Simulation summary

vdW-DF-C09 run on Na4AsBr (I4/mmm, tetragonal) finished: atomic volume = 28.1 Å³ per atom
PET-OMat-S (machine-learned potential) run on Cu2ClBr (Amm2, orthorhombic) (remark: without LO-TO splitting) finished: ω_max(Γ) = 185 cm⁻¹